Calculated properties

compound, system, method, remark, ²H quadrupole coupling C_Q (eQV_zz/h) [MHz], quadrupole asymmetry parameter η
a-InGaZnO4, "H atom (neighbours Ga at 1.62 Å (which has 5 O), In at 1.81 Å (4 O); nearest O at 2.25 and 2.32 Å) at an O vacancy holding one H (charge -1; as H on metal; the missing O was bonded to 3 In and 1 Ga; nearest metals In at 1.6 Å, In at 1.8 Å, In at 2.2 Å, Zn at 3.5 Å and Ga at 3.6 Å)", HSE06 on r2SCAN geometries, "such values missed their lab check, which had only other elements; a learned potential made the glass; metals trap two of the electrons, and in HSE06 such forms are almost never as stable as charge +1", 0.105, 0.14
a-In-Zn-O (cation ratio In:Zn = 1:2), "H atom (neighbours Zn at 1.63 Å (which has 3 O), Zn at 1.84 Å (4 O); nearest O at 2.54 and 2.68 Å) at interstitial H (charge -1; as H on metal; nearest metals Zn at 1.6 Å, Zn at 1.8 Å, Zn at 2.3 Å, Zn at 3.1 Å and In at 3.3 Å)", HSE06 on r2SCAN geometries, "such values missed their lab check, which had only other elements; a learned potential made the glass; usually not the lowest form at this charge; includes a lasting rearrangement of the glass", 0.054, 0.35
amorphous In-Ga-Zn oxide (In:Ga:Zn = 3:2:1), "H atom (neighbours Ga at 1.60 Å (which has 3 O); nearest O at 2.81 and 2.89 Å) at an O vacancy holding one H (charge +1; as H on metal; the missing O was bonded to 2 In, 1 Ga and 1 Zn; nearest metals Ga at 1.9 Å, Zn at 2.5 Å, In at 2.7 Å, In at 3.1 Å and In at 3.6 Å)", LAK on r2SCAN geometries, "such values missed their lab check, which had only other elements; a learned potential made the glass", 0.069, 0.08
a-In-Zn-O (cation ratio In:Zn = 1:3), "H atom (neighbours Zn at 1.65 Å (which has 4 O), Zn at 1.68 Å (3 O); nearest O at 2.53 and 2.75 Å) at an O vacancy holding one H (charge -1; as H on metal; the missing O was bonded to 4 Zn; nearest metals Zn at 1.3 Å, Zn at 1.7 Å, Zn at 1.7 Å, Zn at 2.8 Å and In at 3.3 Å)", r²SCAN, "such values missed their lab check, which had only other elements; a learned potential made the glass; it may ionize in a larger cell; metals trap two of the electrons, and in HSE06 such forms are almost never as stable as charge +1; includes a lasting rearrangement of the glass", 0.064, 0.43